* ScNiRhSi2 in I-4m2: DFT (PBEsol) lowest zone-centre optic mode frequency (negative when imaginary) 165.8 1/cm
* Cs2TiBr5I in I4mm, #107: r2SCAN meta-GGA lowest zone-centre optic mode frequency (negative when imaginary) 30.60 1/cm, average high-frequency dielectric constant 3.743, direction-averaged n(0) 1.935
* ordered Hf0.25Zr0.75S0.75Se1.25 in P3m1, #156: rVV10 lowest zone-centre optic mode frequency (negative when imaginary) 16.30 1/cm
* Zr4CN in Cmmm: HSEsol lowest zone-centre optic mode frequency (negative when imaginary) 77.15 1/cm
* ZrPtAl in P-62m, #189: HSE06 hybrid DFT lowest zone-centre optic mode frequency (negative when imaginary) 105.3 1/cm
* BaNiSnSb in Cmcm, #63: MACE-MPA-0 (machine-learned potential) lowest zone-centre optic mode frequency (negative when imaginary) 31.11 1/cm
* MoRh5 in P-62m, #189: DFT (PBEsol) lowest zone-centre optic mode frequency (negative when imaginary) 156.6 1/cm, phonon-limited basal-plane resistivity at 300 K 19.10 uOhm cm, ρ_c (phonon-limited, 300 K) 11.46 uOhm cm, electron-phonon mass enhancement parameter λ 0.363, electron mean free path (EMFP) at 300 K 5.644 nm
* scheelite-type ZrSiO4, +2.4% biaxial strain in the (001) plane: DFT-LDA lowest zone-centre optic mode frequency (negative when imaginary) 201.3 1/cm
* V5Al in Cmmm, #65, at 15 GPa: HSE06 hybrid DFT lowest zone-centre optic mode frequency (negative when imaginary) 171.2 1/cm
* Ga5AlN6 in Cmmm, #65: HSE06 hybrid DFT lowest zone-centre optic mode frequency (negative when imaginary) 161.9 1/cm
* YHBrI in P63mc, #186, at 3 GPa: rVV10 lowest zone-centre optic mode frequency (negative when imaginary) 29.28 1/cm
* In2AlPAs2 in Cm, #8: r2SCAN meta-GGA lowest zone-centre optic mode frequency (negative when imaginary) 63.48 1/cm
* Ga6PAs5 in P-4m2: r2SCAN meta-GGA lowest zone-centre optic mode frequency (negative when imaginary) 57.56 1/cm, direction-averaged lattice contribution to the thermal conductivity at 300 K 32.77 W/mK, lattice thermal conductivity κ_⊥ (normal to c) at 300 K 36.68 W/mK, mean κ_lat of the monoisotopic crystal at T = 300 K 33.45 W/mK
* NbMoSe3Te in P3m1, #156, -2% biaxial strain in the (0001) plane: rVV10 lowest zone-centre optic mode frequency (negative when imaginary) 22.03 1/cm
* delafossite RhPdO2, -3% uniaxial strain along [11-20]: PET-OMat-S (machine-learned potential) lowest zone-centre optic mode frequency (negative when imaginary) 131.8 1/cm
* MgPd5 in Cmmm, #65, -1.2% biaxial strain in the (001) plane: r2SCAN meta-GGA lowest zone-centre optic mode frequency (negative when imaginary) 114.2 1/cm
* ordered Na2AgP0.5Sb0.5 in Amm2, #38: DFT (PBEsol) lowest zone-centre optic mode frequency (negative when imaginary) 60.25 1/cm
* ScZn2 in P6/mmm, #191, -3% biaxial strain in the (0001) plane, other dimensions held: DFT (PBEsol) lowest zone-centre optic mode frequency (negative when imaginary) 117.2 1/cm
* MgZn2S2Se in I-4m2, +0.75% shear strain between [110] and [001]: DFT (PBEsol) lowest zone-centre optic mode frequency (negative when imaginary) 72.01 1/cm, direction-averaged lattice contribution to the thermal conductivity at 300 K 12.04 W/mK, lattice thermal conductivity κ_⊥ (normal to c) at 300 K 13.38 W/mK, mean κ_lat of the monoisotopic crystal at T = 300 K 12.42 W/mK
* Zr3CoNi2Zn3 in P-62m, #189: PET-OMat-S (machine-learned potential) lowest zone-centre optic mode frequency (negative when imaginary) 107.5 1/cm
* HgCN2 in P21/c, #14, +1.5% biaxial strain in the (010) plane: rVV10 lowest zone-centre optic mode frequency (negative when imaginary) 31.38 1/cm
* Hf3NbNi2 in Fmm2, #42: HSE06 hybrid DFT lowest zone-centre optic mode frequency (negative when imaginary) 91.32 1/cm
* ordered Ta0.75Nb0.25AsO in P1, #1: r2SCAN meta-GGA lowest zone-centre optic mode frequency (negative when imaginary) 88.09 1/cm
* MnRhPtZn in F-43m, #216: r2SCAN meta-GGA lowest zone-centre optic mode frequency (negative when imaginary) 153.5 1/cm
* BaFe2C2 in I4/mmm, -1.5% biaxial strain in the (001) plane: HSE06 hybrid DFT lowest zone-centre optic mode frequency (negative when imaginary) 89.97 1/cm
* Al7NP6 in I-4m2, on the lattice of Ga7NP6: r2SCAN meta-GGA lowest zone-centre optic mode frequency (negative when imaginary) 84.15 1/cm
* ZrVAl2 in I4/mmm, #139: DFT (PBEsol) lowest zone-centre optic mode frequency (negative when imaginary) 97.89 1/cm, phonon-limited basal-plane resistivity at 300 K 22.09 uOhm cm, ρ_c (phonon-limited, 300 K) 25.23 uOhm cm, electron-phonon mass enhancement parameter λ 0.408, electron mean free path (EMFP) at 300 K 6.295 nm
* 4H-Ag, -1% biaxial strain in the (0001) plane: GFN1-xTB (tight binding) lowest zone-centre optic mode frequency (negative when imaginary) 43.00 1/cm
* Rh2PdZn3 in P4/mmm, #123, at 8 GPa: DFT (PBEsol) lowest zone-centre optic mode frequency (negative when imaginary) 117.0 1/cm
* GeSb2S4 in R-3m, #166: DFT-LDA lowest zone-centre optic mode frequency (negative when imaginary) 47.26 1/cm
* H5NBr2 in Imm2, #44, at 4 GPa: rVV10 lowest zone-centre optic mode frequency (negative when imaginary) 90.77 1/cm
* ordered SrBr0.75Cl1.25 in Pm, #6, +5.4% shear strain between [100] and [010]: r2SCAN meta-GGA lowest zone-centre optic mode frequency (negative when imaginary) 30.51 1/cm, average high-frequency dielectric constant 2.761, direction-averaged n(0) 1.662